Q: What does PET-OMat-S+D3(BJ) (machine-learned potential) give for the (100) surface plane of Zn₅S₄Te (I4̄m2) (3.9 Å film) (remark: doubtful: the cells may differ in a second way, such as a distortion that only some of them made, so their differences needn't come from the stated change)?
A: The surface energy γ is 0.5 J m-2.

Task: estimate the DFT (LDA) result for the (10-10) surface of Mn3Ir (P63/mmc) (8.8 Å film) (remark: doubtful: it includes the strain energy of another functional's geometry).
Answer: surface energy γ 3.7 J m-2

Task: estimate the PET-OMAD-S (machine-learned potential) result for the (11-20) surface of PtCuAl3 (P3m1) (6.4 Å film).
Answer: surface energy γ 1.3 J m-2

Q: What does DFT (r2SCAN) give for the (112̄0) surface plane of GaIn₂PAs₂ (P3m1) (6.3 Å film) (remark: doubtful: it includes the strain energy of another functional's geometry)?
A: The surface energy γ is 0.7 J m-2.

Q: What does DFT (LDA) give for the (112̄0) surface plane of Ga₂In₃P₄As (R3m) (8.2 Å film) (remark: doubtful: it includes the strain energy of another functional's geometry)?
A: The surface energy γ is 0.8 J m-2.

Task: estimate the DFT (LDA) result for the (112̄0) surface plane of AlGaAs₂ (P3m1) (8.0 Å film) (remark: doubtful: it includes the strain energy of another functional's geometry).
Answer: surface energy γ 0.8 J m-2

Q: What does DFT (LDA) give for the (010) surface plane of Al₅P₂As₂Sb (Imm2) (4.0 Å film)?
A: The surface energy γ is 0.8 J m-2.

Q: What does DFT (PBE) give for the (110) surface plane of CuCoAs₄ (P1̄) (5.8 Å film)?
A: The surface energy γ is 0.5 J m-2.

Q: What does RPBE give for the (112̄0) surface plane of PbIn (R3̄m) (10.5 Å film) (remark: doubtful: it includes the strain energy of another functional's geometry)?
A: The surface energy γ is 0.3 J m-2.

Task: estimate the optB88-vdW result for the (111) surface of bcc Fe (Im-3m) (4.8 Å film) (remark: doubtful: it includes the strain energy of another functional's geometry).
Answer: surface energy γ 3.2 J m-2
As measured, Fe (α (bcc), Im-3m) has a mean surface energy of 2.2 J/m².

Task: estimate the DFT (PBEsol) result for the (112̄0) surface plane of AlGaO₃ (R3m) (7.7 Å film).
Answer: surface energy γ 1.6 J m-2

Task: estimate the MEAM (force field) result for the (010) surface plane of Fe₂Mn (Cmmm) (8.0 Å film).
Answer: surface energy γ 2.1 J m-2